{"compound": "Ti–N bond scission by H₂SO₄(aq) in the Ti(OH)₃-NHTi(OH)₃ cluster model of an oxidized Ti nitride surface", "system": "+3 explicit H2O, 1 M etchant in already associated form, alternative to the lowest route found, entering ligand binds the metal first", "method": "ωB97M-V/SMD//B3LYP-D4", "remark": "this method missed its lab check; the metal has fewer neighbors than in many solids, so may react far more easily than its film; the metal may hold too few waters; ωB97M-V's barriers on metals are below measured ones; forms with a further bridge, which can be much lower, were left out", "free energy of activation ΔG_act (25 °C, max. rise from reactants or any prior minimum) [kJ/mol]": 53.1}